First-principles data

## NbMoTe4 [#187]
rVV10 results
lowest optical phonon at the zone centre (negative if imaginary): 22.09 cm⁻¹

## LaPdAs [#216]
PET-OMat-S (machine-learned potential) results
lowest optical phonon at the zone centre (negative if imaginary): 95.74 cm⁻¹

## CuSnPTe [#160]
r²SCAN results
lowest optical phonon at the zone centre (negative if imaginary): 45.05 cm⁻¹

## Sc2CoPd [#123]
MACE-MPA-0 (machine-learned potential) results
lowest optical phonon at the zone centre (negative if imaginary): 115.9 cm⁻¹

## SrAgZn [#44]
PET-OMAD-S (machine-learned potential) results
lowest optical phonon at the zone centre (negative if imaginary): 52.44 cm⁻¹

## Ta3AlC2 [#194], +0.5% uniaxial strain along [1-100]
r²SCAN results
lowest optical phonon at the zone centre (negative if imaginary): 50.05 cm⁻¹

## Ba2TaO4 [#139], at 2 GPa
PBEsol results
lowest optical phonon at the zone centre (negative if imaginary): 94.76 cm⁻¹

## Cu2S3 [Fdd2]
PET-OMat-S (machine-learned potential) results
lowest optical phonon at the zone centre (negative if imaginary): 15.89 cm⁻¹

## Ba2Sc2O5 [#123], at 6 GPa
PBEsol results
lowest optical phonon at the zone centre (negative if imaginary): 90.88 cm⁻¹

## Li2HgGeS2Te2 [C2]
r²SCAN results
lowest optical phonon at the zone centre (negative if imaginary): 39.84 cm⁻¹
mean electronic relative permittivity: 7.166
long-wavelength refractive index (mean over directions): 2.677

## Zn3PdAg [#15], at 5 GPa
r²SCAN results
lowest optical phonon at the zone centre (negative if imaginary): 50.21 cm⁻¹

## GaAl6P2As5 [#160]
PBEsol results
lowest optical phonon at the zone centre (negative if imaginary): 38.88 cm⁻¹

## In2BAlAs4 [#160]
PET-OMAD-S (machine-learned potential) results
lowest optical phonon at the zone centre (negative if imaginary): 35.18 cm⁻¹

## BaCd2P2 [#164]
PBEsol results
lowest optical phonon at the zone centre (negative if imaginary): 67.45 cm⁻¹

## BiSbOS2 [#129], -1.5% biaxial strain in the (001) plane
rVV10 results
lowest optical phonon at the zone centre (negative if imaginary): -122.6 cm⁻¹

## tetraarsenic triselenide [#166]
vdW-DF3-opt1 results
lowest optical phonon at the zone centre (negative if imaginary): 38.31 cm⁻¹

## SrAgSi3 [I4mm], +1.2% biaxial strain in the (110) plane
PBEsol results
lowest optical phonon at the zone centre (negative if imaginary): 96.92 cm⁻¹

## Ti5MoCo4 [P4/mmm], -0.75% biaxial strain in the (110) plane
MACE-MPA-0 (machine-learned potential) results
lowest optical phonon at the zone centre (negative if imaginary): 54.52 cm⁻¹

## YNiP2 [#119]
PBEsol results
lowest optical phonon at the zone centre (negative if imaginary): 170.2 cm⁻¹
resistivity from phonons at 300 K (in the basal plane): 20.03 μΩ cm
resistivity from phonons at 300 K (along c): 19.65 μΩ cm
electron-phonon coupling constant λ: 0.371
electrons' mean free path at 300 K: 8.453 nm

## LiMoOsAl [#216]
HSE12s results
lowest optical phonon at the zone centre (negative if imaginary): 177.7 cm⁻¹

## LiScAlBiO6 [#146], +1.5% uniaxial strain along [1-100]
PBEsol results
lowest optical phonon at the zone centre (negative if imaginary): 166.7 cm⁻¹
mean electronic relative permittivity: 5.302
long-wavelength refractive index (mean over directions): 2.303

## B3As2Sb [Imm2], -2.4% biaxial strain in the (010) plane
PBEsol results
lowest optical phonon at the zone centre (negative if imaginary): 139.3 cm⁻¹

## Zr3PtS4Se2Te2 [P1]
PET-OMat-S+D3(BJ) (machine-learned potential) results
lowest optical phonon at the zone centre (negative if imaginary): 40.53 cm⁻¹

## Ti2WCu [P4/mmm]
EAM (force field) results
remark: doubtful: it relaxed to a cell whose proportions differ from the given one's by over 8%
lowest optical phonon at the zone centre (negative if imaginary): 133.8 cm⁻¹